* BeCd2HgSe4 (Pmm2): GLLB-SC calculated band gap Eg 1.25 eV
* HgSe2Te2Zn3 (Pmm2), -1% biaxial strain parallel to (001): Stillinger-Weber (force field) energy relative to the unstrained structure 1.400 meV atom⁻¹, ⟨σ∥⟩ (tension positive) -0.853 GPa
* Pb2SeSnTe2 (Imm2): SevenNet-0 (machine-learned potential) E_form -0.44 eV/atom
* Ni4In5Ga3 (P-43m), on the lattice of Pt4In5Ga3: r2SCAN mean nearest-neighbour distance 2.683 angstrom, average Ni-site bond length (8 nearest neighbors) 2.704 angstrom